At the LAK on r2SCAN geometries level, an O atom (bonded to 4 In; 3.10 Å from the defect) at an O vacancy holding one H (charge +1; as H on metal; the missing O was bonded to 4 In; nearest metals In at 2.0 Å, In at 2.2 Å, In at 2.3 Å, In at 2.6 Å and In at 3.6 Å) in amorphous In-Ga mixed oxide with a molar In-to-Ga ratio of 2:1 (remark: such values missed their lab check; a learned potential made the glass) shows a ¹⁷O NMR quadrupolar coupling parameter C_Q of 2.36 MHz.

According to TASK on r2SCAN geometries, GaSb:Se (F-43m, N_Se = 2.7×10²⁰ cm⁻³, 1.56% of Sb sites) (non-SOC calculation, ordered array of charge-neutral dopants, undoped r2SCAN+rVV10 cell parameters) (remark: the same calculation in HSE06 missed its lab check) has a theoretical carrier-induced bandgap shift at matched electron density (undoped host, uniform neutralising background) of -0.001 eV.

According to r2SCAN, Hf located at the Σ5 (001) twist grain boundary of fcc Cu (energetically preferred site, 0.64 nm² of boundary area per solute atom) has a r$_{min}$(Hf–Cu) measured from the solute of 2.69 Å, a Q$_{Bader}$(Hf solute) of 1.63 e and a Voronoi volume V$_V$ of solute Hf of 14.2 Å3.

According to HSE06 on r2SCAN geometries, an In atom (bonded to 6 O at 2.12 to 2.28 Å) in amorphous In-Ga mixed oxide with a molar In-to-Ga ratio of 3:1 (pristine, quenched model 5) (remark: such values missed their lab check, which had only other elements; a learned potential made the glass) has a C_Q(¹¹⁵In) of 118 MHz.

According to binary-encounter-Bethe (BEB) theory on G0W0 levels//ωB97X-D3(BJ), gaseous GaEt2 (name: diethylgallium) (remark: not checked against measurements) has a total ionization cross section at an incident electron energy of 50 eV of 15.5 Å², a total ionization cross section at an incident electron energy of 70 eV of 16.1 Å², a total ionization cross section at an incident electron energy of 100 eV of 15.5 Å², a total ionization cross section at an incident electron energy of 200 eV of 12.3 Å², a total ionization cross section at an incident electron energy of 500 eV of 7.36 Å² and a total ionization cross section at an incident electron energy of 1000 eV of 4.55 Å².

At the HSE06 ΔSCF on r2SCAN+rVV10 geometries level, a surface Si atom (bonded to N and Si, and to F and N of the adsorbate; 0.4 Å below the adsorbate-free surface's top heavy atom) beside reacted NF3 (split into N (on Si) and 3 × F (on Si)) on Si(100)-(2×1):H,NH$_2$ with one of each on every dimer and all NH$_2$ along the same edge of the row (surface coverage 0.85 nm⁻²) (remark: other products may be lower) shows a Si 2p3/2 core-level binding energy (CLBE, from the surface's pre-adsorption vacuum level, aligned to one measured peak) of 105.84 eV and a Si 2p3/2 binding energy shift relative to the substrate peak of 2.48 eV.

At the HSE06 level, Si in an interstitial position in ordered ZnSe$_{0.25}$S$_{0.75}$ (P-43m) (ordered compound, μ$_i$ set to the pure elements) (remark: a lower state may be missing; not checked against measurements) shows a ΔH$_f$ (E$_F$ = E$_{VBM}$ + E$_g$/2) of 4.33 eV, a stable charge state q at midgap E$_F$ of 2 e, a defect formation energy at the valence band maximum (q = +2) of 1.29 eV, a defect formation energy at the valence band maximum (q = 0) of 4.49 eV and a defect formation energy at the valence band maximum (q = -1) of 7.29 eV.

According to r2SCAN, an unsupported nanowire of diameter 0.43 nm with its axis along [111], made of HfN (Fm-3m) (10-atom Hf$_5$N$_5$ repeat unit, axial transport at 300 K) (remark: not checked against measurements; magnetic here, unlike the bulk, perhaps spuriously; not relaxed again in its lowest spin state; another spin state competes; a lower magnetic state may have been missed) has a ballistic-limit conductance (chemical potential shift Δμ = -0.2 eV) of 0.0322 G₀, a ballistic-limit conductance (chemical potential shift Δμ = -0.1 eV) of 0.0007 G₀, a ballistic-limit conductance (chemical potential shift Δμ = +0.1 eV) of 0.0003 G₀ and a ballistic-limit conductance (chemical potential shift Δμ = +0.2 eV) of 0.0132 G₀.

At the r2SCAN+rVV10 with HSE06 band edges level, a Si dopant on a Sb site in ordered AlSb$_{0.5}$As$_{0.5}$ (P-4m2) (ordered phase of the alloy) (remark: spin-orbit coupling matters here, and is left out; may be too deep; only probably shallow; this method missed its lab check) shows a transition level ε(0/-) measured from the VBM of 0.11 eV and a transition level ε(0/-) measured down from the CBM of 1.22 eV.

According to r2SCAN, an In atom (bonded to 6 O at 2.13 to 2.28 Å) in amorphous In-Ga mixed oxide with a molar In-to-Ga ratio of 1:1 (pristine, quenched model 7) (remark: such values missed their lab check, which had only other elements; a learned potential made the glass) has a C_Q(¹¹⁵In) of 128 MHz and an asymmetry parameter η of the electric field gradient tensor of 0.48.

At the HSE06-D3(BJ) on r2SCAN+rVV10 geometries level, one P atom on free-standing monolayer h-BN with a four-atom hole (one N and its three neighbours) (at the deepest site) (remark: bonds of the sheet break open) shows a total spin magnetic moment of 1 μB, a size of the largest atomic magnetic moment antiparallel to the main moment, integrated over its PAW sphere of 0.57 μB, a largest local magnetic moment (magnitude, within the PAW sphere) of 0.57 μB and a theoretical E$_{LUMO}$ − E$_{HOMO}$ at Γ (68 sheet atoms per periodic cell) of 1.30 eV.

According to r2SCAN+rVV10, polar orthorhombic (Pca21) HfO2 with Sn on 6.25% of the cation sites ((111) film at +2% biaxial strain, one quasi-random Hf30Sn2O64 cell, uniform polarization reversal through the tetragonal structure) (remark: the tetragonal structure is distorted) has a mean anion displacement between the two polarization states, relative to the cations of 0.508 Å and an effective charge of an anion over its travel of -1.92 e.

According to LAK ΔSCF on r2SCAN geometries, a Ga atom (with a share of the trapped electrons; neighbours O at 1.84, 1.89 and 1.90 Å; nearest metal Ga at 2.50 Å; 1.58 Å from the defect) at an O vacancy with one H 2.2 Å away (charge -1; as H on metal; the missing O was bonded to 3 Ga; the metals nearest to the vacant site are Ga at 1.6 Å, Ga at 1.6 Å, Ga at 2.5 Å, Ga at 3.2 Å and Ga at 3.3 Å) in amorphous In-Ga-Zn-O (In:Ga:Zn = 1:3:2) (remark: not checked against measurements; a learned potential made the glass; metals trap two of the electrons, and in HSE06 such forms are almost never as stable as charge +1; without the cell's charged background, about 0.2 eV higher per unit of positive charge) has a Ga 2p core-level binding energy shift relative to the Ga average in the defect-free film of -0.45 eV.

According to binary-encounter-Bethe (BEB) theory on Hartree-Fock orbitals with an ωB97M-V threshold, gaseous BMe3(AsH3) (name: (arsine)trimethylboron) (remark: this method missed its lab check) has a σ$_{max}$ (total electron-impact ionization) of 15.9 Å².

According to PBE0-D3(BJ) on r2SCAN+rVV10 geometries, the reaction B-N + CH3OH → B-OCH3 + H-N of one molecule with one B-N bond in H-containing amorphous SiBCN (8 at.% H, simulated as Si$_{28}$B$_{24}$N$_{54}$C$_8$H$_{10}$) (attack on B bonded to 2 N and 1 C at one representative 1.43 Å bond, displacing N bonded to 2 B and 1 Si at 107° and 120° to the breaking bond) (remark: not checked against measurements; the glass is a bond-switching model; this glass's gap and easiest reactions may be those of defects) has a pre-reactive complex energy relative to the separated reactants (free molecule and empty glass) of -0.90 eV.

At the r2SCAN+rVV10 level, a shorted metal-ferroelectric-metal structure of Pca2_1 HfO$_2$(001) with W(110) as top and bottom electrodes (8 cation planes thick, bcc W strained to fit the film, abrupt single-domain model, polarization counted from cubic fluorite, with 1/2 N added for each outermost cation at its top interface, polarized away from the top interface, planes counted from the interface that the polarization points away from) (remark: not checked against measurements) shows an out-of-plane polar off-centering of cations relative to anions in cation plane 2 of 0.28 Å, an out-of-plane polar off-centering of cations relative to anions in cation plane 3 of 0.30 Å, an out-of-plane polar off-centering of cations relative to anions in cation plane 4 of 0.30 Å, an out-of-plane polar off-centering of cations relative to anions in cation plane 5 of 0.30 Å, an out-of-plane polar off-centering of cations relative to anions in cation plane 6 of 0.31 Å and an out-of-plane polar off-centering of cations relative to anions in cation plane 7 of 0.31 Å.

According to B3LYP-D4/C-PCM, the aqueous cleavage of the Si-O bond of SiF3-OH by H2PO4⁻ (3 further explicit waters, etchant at 1 mol/L, associative path) (remark: this method missed its lab check) has a free-energy increase ΔG at 25 °C between the two states identified by ωB97M-V as setting the barrier of 43.6 kJ mol⁻¹.

According to LC-ωPBE-D3(BJ)/SMD//B3LYP-D4, the aqueous cleavage of the Si-N bond of SiF3-NHSi(NH2)3 (a cluster model of silicon nitride) by H3PO4 (3 further explicit waters, etchant at 1 mol/L, associative path) (remark: this method missed its lab check; ωB97M-V's Si-N barriers are far below those from measured etch rates) has a Δ‡G at 25 °C (greatest increase from the reactants or any preceding local minimum) of 36.7 kJ mol⁻¹ and a log10 of the Eyring rate constant per bond (s⁻¹) at 25 °C and 1 M etchant of 6.4.

At the r2SCAN + Landauer transport level, the Zn-decorated bcc Mo Σ11(113)[1-10] symmetric tilt GB (on Mo sites, solute coverage 3.04 atoms/nm²) (remark: this method missed its lab check on pure metals' clean boundaries; may not be converged) shows a ΔRA relative to the clean boundary of 0.305 fΩ m², a RA of 1.16 fΩ m², a mean electron reflectivity of 58.7 % and a conductance per area from the Landauer formula of 0.5047 ×10¹⁵ S/m².

At the DD-PBE0 on HSE06 geometries level, a N dopant on an O site paired with a Sc dopant on a Hf site in ordered Hf$_{0.5}$Zr$_{0.5}$O$_2$ (Pc) (polar orthorhombic phase, Hf and Zr in alternate (001) planes, charge +1, spin 1/2, on the O site with 2 Hf and 1 Zr at a mean 2.11 Å, about C1 symmetry, nucleus: O with 1 N at 1.39 Å, 1 Hf at 2.20 Å, 1 Sc at 2.27 Å and 1 Zr at 2.44 Å, 1.39 Å from the atom with the most spin) shows an isotropic hyperfine interaction with the oxygen-17 nucleus of -10.9 MHz, an A$_{dip}$(¹⁷O) (A∥ = A$_{iso}$ + 2A_dip) of -23.6 MHz, an e²qQ/h for ¹⁷O of -11.1 MHz and a site spin magnetisation (Voronoi-cell integration) of 0.130 electrons.

According to transition-state theory with Eckart tunneling on ωB97M-V//ωB97X-D3(BJ), the gas-phase ligand exchange Rh(acac)(cod) + AlCl3 → Rh(cod)Cl + Al(acac)Cl2 (acac: acetylacetonate, cod: 1,5-cyclooctadiene) (remark: not checked against measurements; a lower saddle may exist; a far lower saddle may exist; overstated, as the saddle lies below the reactants) has a log10 P$_{rxn}$ (per collision, T = 100 °C, high-pressure limit) of -0.4, a log10 P$_{rxn}$ (per collision, T = 200 °C, high-pressure limit) of -1.4, a log10 P$_{rxn}$ (per collision, T = 300 °C, high-pressure limit) of -2.3 and a log10 P$_{rxn}$ (per collision, T = 400 °C, high-pressure limit) of -2.8.

According to DD-r2SCAN, interstitial Zr in monoclinic ZrO2 (P21/c) (net spin 0 μB at charge 0 and 1 μB at charge -1, in a metastable form at charge 0) (remark: a lower electronic state was found; the host also self-traps holes; such values missed their lab check) has a vertical PL energy, valence band hole captured by the defect at q = -1 of 4.54 eV.

According to r2SCAN, Ge on Si's site near Si on Ni's site in NiSi2 (Fm-3m) (remark: the real crystal may never be dilute in its defects) has a Ge offset from the closest perfect-lattice Si site of 0.09 Å.

At the binary-encounter-Bethe (BEB) theory on G0W0 levels//ωB97X-D3(BJ) level, gaseous THF (name: tetrahydrofuran) (remark: not checked against measurements) shows a total ionization cross section at an incident electron energy of 70 eV of 12.6 Å², a total ionization cross section at an incident electron energy of 100 eV of 12.4 Å², a total ionization cross section at an incident electron energy of 200 eV of 9.98 Å², a total ionization cross section at an incident electron energy of 500 eV of 5.92 Å² and a total ionization cross section at an incident electron energy of 1000 eV of 3.61 Å².